DFT (r2SCAN) gives cubic Mg2PtAu in No. 225 a cell volume per atom of 16.4 A^3/atom.